Calculated properties

[r2SCAN on r2SCAN+rVV10 geometries] amorphous Al₂O₃ surface with OH at an areal density of 7.2 nm⁻², surface O atom (bonded to Al, and to Si of the adsorbate; 0.1 Å below the adsorbate-free surface's top heavy atom) beside the adsorbed product of the step O-H* + SiMe3(NMe2) → O-SiMe3* + HNMe2, coverage 0.90 per nm² (remark: one small patch, and a learned potential made the glass; the surface is metastable, as it has a lower form; the product may have lower forms): ground-state q_Bader(O) = -1.64 e, Bader charge on O in the core-hole state, including the charge of the hole = -0.90 e